Computed values

formula  symmetry  case  functional  remark  result
Ca2Mo2NO5  P4/mmm  -  r2SCAN  -  mass density 5.041 g/cc; average nearest-neighbor distance ⟨d_NN⟩ 2.109 Å; cell length a 3.906 Å; cell parameter along the c axis 7.901 Å; average of the 12 shortest interatomic distances from the Ca site 2.773 Å
InNiF6  R-3  spins ferromagnetic  r2SCAN  doubtful: it includes the strain energy of another functional's geometry  ΔE_f -2.32 eV per atom
CdHgMgPbSe4  I-4  P = 6 GPa  HSE06  -  dilatation ΔV/V -10.11 %
HgPb3Se2Te2  R-3m  -  PBEsol  -  calculated energy gap 0.22 eV
C11b AlCr2  I4/mmm  +1.5% strain applied along the [001] axis  HSE06  -  calculated energy gap 0.00 eV
Al3Co2Fe7  Immm  Immm atomic arrangement with 67% mixed pairs  r2SCAN  -  DOS near E_F (about ±0.4 eV) 0.721 states/eV per atom; spin polarization near the Fermi level -54.72 %; highest spin moment of any atom 2.562 μB
O12PbSnW2Zn2  P-3  -  evGW0@r2SCAN  -  calculated minimum vertical band gap 2.714 eV
CCr2Mo  Cmcm  +0.75% strain applied along the [100] axis  r2SCAN  -  DOS near E_F (about ±0.2 eV) 0.703 states/eV per atom; total energy per atom referenced to zero strain 0.656 meV per atom; applied uniaxial stress (σ > 0 for tension) 2.779 GPa
MnRuNi2Al4  P4/mmm  -  HISS  -  DOS near E_F (about ±0.2 eV) 0.213 states/eV per atom; spin polarization near the Fermi level 1.90 %; highest spin moment of any atom 3.838 μB
Hf2ZrSe3Te3  P3m1  -  rev-vdW-DF2  -  ΔE_f -1.10 eV per atom
Al3O14SbSi2Sr3  P321  -  CHGNet 0.3.0+D3(BJ) (machine-learned potential)  -  shear modulus (VRH average) 41.21 GPa; Young's modulus (Voigt–Reuss–Hill average) 108.8 GPa; elastic constant C11 140.0 GPa; elastic constant C12 64.41 GPa; elastic constant C13 82.42 GPa; elastic constant C33 181.6 GPa
CdMg2Te4Zn  I-42m  (001)-plane biaxial strain: +2%, cell clamped out of plane  PBEsol  -  electron band mass 0.12 m_e
Br3H  P2_1/m  -  HSE06+D3(BJ)  -  calculated energy gap 2.05 eV
AlF6K2  P-3m1  P = 20 GPa  PBEsol  -  average volume per atom 10.4 A^3/atom
WCu5  Amm2  -  PBEsol  -  ΔE_f 0.23 eV per atom
Al5Mn2Mo  I4/mmm  -  PBEsol  -  mass density 5.139 g/cc; average nearest-neighbor distance ⟨d_NN⟩ 2.584 Å; cell length a 3.802 Å; cell parameter along the c axis 15.23 Å; average of the 12 shortest interatomic distances from the Mo site 2.784 Å
S4Se2V2W  P3m1  -  r2SCAN+rVV10  -  DOS near E_F (about ±0.2 eV) 0.234 states/eV per atom; spin polarization near the Fermi level -48.39 %; highest spin moment of any atom 1.031 μB
HfMo5  Cmmm  -  PET-OMat-S (machine-learned potential)  -  bulk elastic modulus 216 GPa
B4Cr2InV  Pmmm  -  HSE06  -  softest optical mode frequency at q = 0 (negative if unstable) 94.14 1/cm
BiO6PbSbSr  F-43m  -  vdW-DF-cx  -  softest optical mode frequency at q = 0 (negative if unstable) -211.8 1/cm
AlAs2Ga  Cm  -  LAK  -  electron band mass 0.20 m_e
F2Xe  I4/mmm  +0.75% strain applied along the [001] axis  LDA  -  average volume per atom 18.4 A^3/atom
Ti3Fe4  I4/mmm  -  MACE-MPA-0 (machine-learned potential)  -  elastic constant C44 79.08 GPa; ν (Hill average) 0.295; longitudinal acoustic velocity (polycrystalline average) 5.957 km s⁻¹; speed of sound (shear waves, polycrystal) 3.214 km s⁻¹; Debye temperature (elastic) 447.4 K
TiMnRh2  P4/mmm  -  PBEsol  not the ground state  softest optical mode frequency at q = 0 (negative if unstable) 147.4 1/cm
Bi3Sb  Im-3m  -  MACE-MPA-0 (machine-learned potential)  -  softest optical mode frequency at q = 0 (negative if unstable) -62.97 1/cm
thortveitite (Sc2Si2O7)  C2/m  -  r2SCANh  -  calculated energy gap 5.98 eV
FeSe  P6_3/mmc  -  r2SCAN  not the ground state; doubtful: it relaxed to a cell whose proportions differ from the given one's by over 8%  DOS near E_F (about ±0.2 eV) 0.949 states/eV per atom; ⟨v_F⟩ 2.126 10⁵ m/s; spin polarization near the Fermi level -48.19 %; highest spin moment of any atom 3.277 μB
Cu2Se5Sr2Zr  C2/m  -  GW (G0W0 from r2SCAN)  doubtful  calculated energy gap 0.53 eV
Ag3CuLiZn4  Imm2  -  PET-OMat-S (machine-learned potential)  -  average volume per atom 15.3 A^3/atom
As3Ga3InP  Pmm2  -  HSE06  -  calculated energy gap 1.20 eV
Se3Y2  R-3  -  GLLB-SC  -  electron band mass 0.82 m_e
Ag8In5Ni  Amm2  -  PET-OMAD-S (machine-learned potential)  -  average volume per atom 17.9 A^3/atom